Within B3LYP-D4/C-PCM, the intermediate in the aqueous cleavage of the Si-C bond of Si(CH2SiH3)2F-CH2SiH3 (a cluster model of SiC or SiCO) by HF (3 further explicit waters, etchant at 1 mol/L, associative path; at this point: adduct) is found to have a Si–C distance to the leaving group of 1.887 Å. gaseous SiEtF3⁺ (doublet, cation of: ethyltrifluorosilane) was studied in ωB97X-D3(BJ), where its silicon–carbon distance (centre to ligand) equals 2.079 Å, its silicon–fluorine distance (centre to ligand) equals 1.549 Å, its minimum C-Si-F angle equals 102 degrees, its ∠(C–Si–F)_max equals 104 degrees and its angle subtended at Si by two F atoms equals 115 degrees. Within ωB97X-D3(BJ), the pre-reactive complex for gas-phase ligand exchange between Ta(CH3)3Cl2 and SiH2Cl2 to form Ta(CH3)2Cl3 and SiH2ClCH3 (singlet) is found to have a Si–C distance (bond formed in the reaction) of 4.13 Å and a Si-C Mayer bond order (bond formed by the reaction) of 0.00. the first intermediate in the aqueous cleavage of the Si-C bond of SiF3-CH(SiH3)2 (a cluster model of SiC or SiCO) by HF2⁻ (3 further explicit waters, etchant at 1 mol/L, associative path; at this point: adduct) was studied in B3LYP-D4/C-PCM, where its Si–C distance to the leaving group equals 1.869 Å. Within ωB97X-D3(BJ), gaseous SiMe2I⁺ (singlet, cation of: iododimethylsilicon) is found to have a silicon–carbon distance (centre to ligand) of 1.825 Å, a d(Si–I) of 2.317 Å, an angle subtended at Si by two C atoms of 121 degrees, a minimum C-Si-I angle of 119 degrees and a ∠(C–Si–I)_max of 120 degrees. gaseous SiMe2(SH)⁻ (singlet, anion of: dimethyl(sulfanyl)silicon) was studied in ωB97X-D3(BJ), where its silicon–carbon distance (centre to ligand) equals 1.940 Å, its d(Si–S) equals 2.259 Å, its angle subtended at Si by two C atoms equals 97 degrees and its carbon–silicon–sulfur angle equals 98 degrees. Si(OH)F2-CH2SiH3 dissolved in water (before any attack on the bond shown by the dash) was studied in B3LYP-D4/C-PCM, where its Si–C distance to the leaving group equals 1.821 Å. Within B3LYP-D4/C-PCM, the second intermediate in the aqueous cleavage of the Si-C bond of SiF3-CH3 (a cluster model of a low-k organosilicate) by OH⁻ (4 further explicit waters, etchant at 1 mol/L, associative path; at this point: adduct) is found to have a Si–C distance to the leaving group of 1.904 Å. the first transition state in the aqueous cleavage of the Si-C bond of Si(OH)3-C≡CH (a cluster model of a low-k film, as made or after a plasma) by acid hydrolysis with H3O⁺ (3 further explicit waters, etchant at 1 mol/L, associative path; at this point: Si-O forms) was studied in B3LYP-D4/C-PCM, where its Si–C distance to the leaving group equals 1.827 Å, its magnitude of the unstable-mode frequency equals 111 cm⁻¹, its Si···O distance for the bond being formed equals 2.270 Å and its entering group–reaction centre–leaving group angle equals 80 degrees. Within ωB97X-D3(BJ), the transition state of the gas-phase silylation Pt(CH3)2(cod) + Si2H6 → Pt(SiH3)(CH3)(cod) + SiH3CH3 (singlet path, step 1 of 2; cod: 1,5-cyclooctadiene) is found to have a Si–C distance (bond formed in the reaction) of 2.98 Å and a Si-C Mayer bond order (bond formed by the reaction) of 0.05. the transition state of the gas-phase reaction HfCpCl3 + cyclo[OSiH2OSiH2] → Hf(OSiH2OSiH2(cyclo[CHCHCHCHCH]))Cl3 (singlet path; second reactant: a molecular model of a siloxane ring of two Si; surface modeled: silica) was studied in ωB97X-D3(BJ), where its incipient Si–C bond distance equals 2.31 Å and its Mayer bond order of the forming Si-C bond equals 0.42. Within ωB97X-D3(BJ), gaseous SiPh(OMe)2⁻ (singlet, anion of: dimethoxo(phenyl)silicon) is found to have a silicon–carbon distance (centre to ligand) of 1.955 Å, a shortest central atom–ligand distance d(Si–O) of 1.737 Å, a maximum Si–O distance (central atom to ligand) of 1.747 Å, a minimum C-Si-O angle of 94 degrees, a ∠(C–Si–O)_max of 99 degrees and an angle subtended at Si by two O atoms of 101 degrees. gaseous Si(CF3)2 (name: bis(trifluoromethyl)silicon) was studied in ωB97X-D3(BJ), where its silicon–carbon distance (centre to ligand) equals 1.967 Å and its angle subtended at Si by two C atoms equals 94 degrees. gaseous Si(CF3)3 (name: tris(trifluoromethyl)silicon) was studied in ωB97X-D3(BJ), where its silicon–carbon distance (centre to ligand) equals 1.944 Å and its angle subtended at Si by two C atoms equals 108 degrees. the gas-phase protolysis Si(CH3)3(N(CH3)2) + HCOOH → Si(CH3)2(N(CH3)2)(OCHO) + CH4 was studied in ωB97X-D3(BJ), where its Si–C interatomic distance for the bond that reacts in the first reactant equals 1.87 Å, its Si-C Mayer BO (reacting bond, reactant 1) equals 1.13, its Hirshfeld charge q_Si in reactant 1 equals 0.41 e, its H–O interatomic distance for the bond undergoing reaction in the second reactant equals 0.97 Å and its MBO of the reacting H–O bond in reactant 2 equals 0.95. Within PBE0-D3(BJ), gaseous SiMe3(StBu) is found to have a R(Si-C), central atom-ligand of 1.873 Å, a R(Si-S), central atom-ligand of 2.149 Å, an IAO partial charge of the central Si atom of 1.08 e and a net Bader charge on the Si center of 2.80 e. the gas-phase formation of SiCl(CH3)3 and CH4 from Si(CH3)4 and HCl by protonolysis was studied in ωB97X-D3(BJ), where its Si–C interatomic distance for the bond that reacts in the first reactant equals 1.88 Å, its Si-C Mayer BO (reacting bond, reactant 1) equals 1.12, its Hirshfeld charge q_Si in reactant 1 equals 0.39 e, its H–Cl interatomic distance for the bond undergoing reaction in the second reactant equals 1.28 Å and its MBO of the reacting H–Cl bond in reactant 2 equals 0.99. Within B3LYP-D4/C-PCM, the second transition state in the aqueous cleavage of the Si-C bond of Si(OH)3-CH2SiH3 (a cluster model of SiC or SiCO) by HF2⁻ (6 further explicit waters, etchant at 1 mol/L, associative path; at this point: Si-C breaks and 3 H transfers) is found to have a Si–C distance to the leaving group of 2.757 Å and a magnitude of the unstable-mode frequency of 276 cm⁻¹. the transition state of the gas-phase reaction CoCp(CO) + Si(CH3)(OSiH3)3 → Co(Si(OSiH3)3)(CH3)Cp(CO) (singlet path; second reactant: a molecular model of a methyl; surface modeled: a low-k organosilicate) was studied in ωB97X-D3(BJ) (remark: another of the model's groups binds in the highest saddle, which may lie too low), where its bond-breaking Si···C distance equals 1.95 Å, its bond order (Mayer) of the Si–C bond undergoing cleavage equals 0.81, its incipient Co–Si bond distance equals 2.43 Å, its Mayer bond order of the forming Co-Si bond equals 0.44, its incipient Co–C bond distance equals 2.13 Å and its Mayer bond order of the forming Co-C bond equals 0.44. Within B3LYP-D4/C-PCM, Si(OH)3-C(SiH3)3 dissolved in water (before any attack on the bond shown by the dash) is found to have a Si–C distance to the leaving group of 1.853 Å. Within B3LYP-D4/C-PCM, the first intermediate in the aqueous cleavage of the Si-C bond of Si(OSiH3)2(OH)-CH3 (a cluster model of a low-k organosilicate) by acid hydrolysis with H3O⁺ (3 further explicit waters, etchant at 1 mol/L, dissociative path; at this point: with the bond broken and nothing in its place) is found to have a Si–C distance to the leaving group of 2.941 Å. Within ωB97X-D3(BJ), the activated complex in the gas-phase protolytic reaction between SiCl(CH3)3 and HCl that yields SiCl2(CH3)2 and CH4 (singlet path) is found to have a bond-breaking Si···C distance of 2.14 Å, a bond order (Mayer) of the Si–C bond undergoing cleavage of 0.61, a bond-breaking H···Cl distance of 1.77 Å, a bond order (Mayer) of the H–Cl bond undergoing cleavage of 0.31, an incipient Si–Cl bond distance of 2.63 Å and a Mayer bond order of the forming Si-Cl bond of 0.44. the intermediate in the aqueous cleavage of the Si-C bond of Si(OH)3-CH2NH2 (a cluster model of a low-k film, as made or after a plasma) by HF2⁻ (3 further explicit waters, etchant at 1 mol/L, associative path; at this point: adduct) was studied in B3LYP-D4/C-PCM, where its Si–C distance to the leaving group equals 1.907 Å, its new Si–F bond length equals 1.817 Å and its angle between the newly formed bond and the leaving-group bond equals 90 degrees. Within ωB97X-D3(BJ), the transition state of the gas-phase silylation Pt(CH3)3Cp + Si2H6 → Pt(SiH3)(CH3)2Cp + SiH3CH3 (singlet path) is found to have an incipient Si–C bond distance of 2.85 Å and a Mayer bond order of the forming Si-C bond of 0.06. gaseous Si(nPr)(OMe)3⁺ (doublet, cation of: trimethoxy(propyl)silane) was studied in ωB97X-D3(BJ), where its silicon–carbon distance (centre to ligand) equals 2.153 Å, its silicon–oxygen distance (centre to ligand) equals 1.585 Å, its minimum C-Si-O angle equals 98 degrees, its ∠(C–Si–O)_max equals 103 degrees, its minimum bond angle θ(O–Si–O) equals 116 degrees and its largest oxygen–silicon–oxygen bond angle equals 117 degrees. gaseous SiMe2(NHMe)⁺ (singlet, cation of: dimethyl(methylamido)silicon) was studied in ωB97X-D3(BJ), where its silicon–carbon distance (centre to ligand) equals 1.825 Å, its d(Si–N) equals 1.647 Å, its angle subtended at Si by two C atoms equals 123 degrees, its minimum C-Si-N angle equals 118 degrees and its ∠(C–Si–N)_max equals 119 degrees. Within ωB97X-D3(BJ), gaseous SiMe(NH2)⁺ (doublet, cation of: amido(methyl)silicon) is found to have a d(Si–C) of 1.848 Å, a d(Si–N) of 1.649 Å and a carbon–silicon–nitrogen angle of 120 degrees. Within ωB97X-D3(BJ), the transition state of the gas-phase ligand exchange Rh(CH2CHCH2)3 + SiH3N(CH3)2 → Rh(CH2CHCH2)2(N(CH3)2) + SiH3CH2CHCH2 (singlet path, step 2 of 2) is found to have a Si–C distance (bond formed in the reaction) of 1.89 Å and a Si-C Mayer bond order (bond formed by the reaction) of 1.00. the second transition state in the aqueous cleavage of the Si-C bond of Si(CH2SiH3)F2-CH2SiH3 (a cluster model of SiC or SiCO) by acid hydrolysis with H3O⁺ (3 further explicit waters, etchant at 1 mol/L, direct path with no adduct; at this point: Si-O forms, Si-C breaks and H transfer) was studied in B3LYP-D4/C-PCM, where its Si–C distance to the leaving group equals 1.920 Å, its magnitude of the unstable-mode frequency equals 39 cm⁻¹, its Si···O distance for the bond being formed equals 3.158 Å and its entering group–reaction centre–leaving group angle equals 78 degrees. Within ωB97X-D3(BJ), gaseous Si(CF3)F2⁺ (singlet, cation of: difluoro(trifluoromethyl)silicon) is found to have a d(Si–C) of 1.968 Å, a silicon–fluorine distance (centre to ligand) of 1.533 Å, a minimum C-Si-F angle of 121 degrees, a ∠(C–Si–F)_max of 122 degrees and an angle subtended at Si by two F atoms of 118 degrees. the transition structure for gas-phase silyl-group transfer between Pt(CH2CHCH2)2 and Si2H6 to form Pt(CH2CHCH2)(SiH3) and SiH3CH2CHCH2 (singlet path, step 1 of 2) was studied in ωB97X-D3(BJ), where its Si–C distance (bond formed in the reaction) equals 3.34 Å and its Si-C Mayer bond order (bond formed by the reaction) equals 0.00. the gas-phase conversion of Zn(C2H5)2 to Zn(C2H5)(SiH3) via silylation by Si2H6 with release of SiH3CH2CH3 was studied in ωB97X-D3(BJ), where its d(Si–C) of the new bond in the second product equals 1.87 Å, its Mayer bond order of the second product's new silicon–carbon bond equals 1.06 and its Hirshfeld atomic charge of Si in the second reaction product equals 0.30 e.